First-principles data

| Compound | Symmetry | System | Theory | Average DOS within approximately ±0.4 eV of the Fermi level [states/eV per atom] |
|---|---|---|---|---|
| YRh2Sn | P4/mmm | Zn substituting for Sn, 1 in 8 | r2SCAN | 0.475 |